trigonal Cu$_2$ThP$_2$ (P$\bar{3}$m1, no. 164)
functional: DFT (r2SCAN)
P 3p-band center vs. VBM (occupied states): -3.51 eV

tetragonal Pt$_2$Ti$_2$Sr (I4/mmm, no. 139)
functional: DFT (r2SCAN)
electron occupation of the 3d subshell per titanium atom: 2.9
barycentre of the filled part of the Ti 3d band referenced to the Fermi energy: -2.17 eV
electron occupation of the 5d subshell per platinum atom: 8.9
barycentre of the filled part of the Pt 5d band referenced to the Fermi energy: -4.31 eV

tetragonal Bi$_3$SnPd$_4$Ba$_2$ (P$\bar{4}$m2, no. 115)
functional: r2SCAN+rVV10
real part of the dielectric constant at a wavelength of 633 nm: -5.8
imaginary part of the relative permittivity at 633 nm: 7.6

Ca2RhPt3Sb4 (P-4m2)
functional: DFT (r2SCAN)
C$_{abs}$/V of a small sphere in water (400–700 nm): 24 μm²/μm³
C$_{abs}$/V of a small sphere in water (700–1350 nm): 6.6 μm²/μm³

orthorhombic Cr$_2$PaB$_6$ (Immm, no. 71)
functional: DFT (r2SCAN)
average volume per atom: 9.1 Å³/atom

ZnRu2(NH3)6Br7 (P21/m)
functional: r2SCAN+rVV10
zinc electric field gradient (V$_{zz}$): 1.63 ×10²¹ V/m²
Zn quadrupolar asymmetry parameter η$_Q$: 0.39
absolute value of eQV_zz/h at the zinc nucleus: 4.82 MHz
max. NQR freq. (Zn): 1.40 MHz

Y6C3Te2 (C2/m)
functional: DFT (r2SCAN)
remark: metallic, and in good metals electrons carry most of the heat
bulk modulus divided by modulus of rigidity: 1.60
longitudinal sound velocity: 5.15 km s⁻¹
transverse wave speed c$_T$: 3.01 km s⁻¹
Debye-averaged speed of sound: 3.33 km s⁻¹
Debye temperature θ$_D$: 347 K
minimum lattice thermal conductivity: 0.76 W m⁻¹ K⁻¹

Ti3FeRu4 (P4/mmm)
functional: DFT (r2SCAN)
real part of the dielectric constant at a wavelength of 633 nm: 19
imaginary part of the relative permittivity at 633 nm: 38

AcMgSnBr (R-3m)
functional: r2SCAN+rVV10 shifted to the HSE06 gap
computed blueshift of the absorption onset from the bandgap: 0.39 eV
E$_{onset}$ (direct absorption, α = 10/μm): 1.79 eV
α at 589 nm (direct transitions only): 23 per μm
ideal solar cell efficiency for a 0.5 μm thick absorber with direct absorption only: 21.4 %

monoclinic PaAgNa$_2$Cl$_8$ (P2/m, no. 10)
functional: hybrid DFT (HSE06)
computed E$_g$ (direct): 2.08 eV
computed E$_{gap}$ with SO coupling: 1.85 eV
computed spin-orbit-corrected direct band-gap energy: 1.89 eV

Tl2AgCuCl6 (I4/mmm)
functional: r2SCAN+U+rVV10
highest spin moment in any atom-centred sphere: 0.29 μB

triclinic CaAs$_2$I$_8$ (P$\bar{1}$, no. 2)
functional: r2SCAN+rVV10
calcium electric field gradient (V$_{zz}$): 1.37 ×10²¹ V/m²
Ca quadrupolar asymmetry parameter η$_Q$: 0.76
absolute value of eQV_zz/h at the calcium nucleus: 1.35 MHz
max. NQR freq. (Ca): 0.273 MHz
arsenic electric field gradient (V$_{zz}$): -9.34 ×10²¹ V/m²
As quadrupolar asymmetry parameter η$_Q$: 0.76

C10H6F3LiN6 (P-1)
functional: r2SCAN+rVV10 shifted to the HSE06 gap
E$_{onset}$ (direct absorption, α = 1/μm): 4.73 eV
computed blueshift of the absorption onset from the bandgap: 0.17 eV
E$_{onset}$ (direct absorption, α = 10/μm): 4.76 eV
α at 589 nm (direct transitions only): 0.00 per μm
ideal solar cell efficiency for a 0.5 μm thick absorber with direct absorption only: 0.0 %

orthorhombic AgZr$_3$C (Cmcm, no. 63)
functional: DFT (r2SCAN)
interband ε$_2$ at 3 eV: 11
interband ε$_2$ at 5 eV: 8.4

orthorhombic U$_2$PaO$_6$ (Immm, no. 71)
functional: r2SCAN+U
magnetization M: 0.00 μB/atom

cubic CuNi$_4$Nb (F$\bar{4}$3m, no. 216)
functional: DFT (r2SCAN)
mean Bader basin volume V$_{Bader}$ of Nb: 13.2 Å³
mean Bader basin volume V$_{Bader}$ of Ni: 11.4 Å³
mean Bader basin volume V$_{Bader}$ of Cu: 12.2 Å³